Simulation summary

Crystal	Case	Functional	Shortest Pb–O bond length (central atom to ligand) [Å]	Largest Pb–O separation between centre and ligand [Å]	θ_O-Pb-O [°]
gaseous PbO2⁻	doublet, anion of: lead dioxide	ωB97X-D3(BJ)	1.951	2.186	105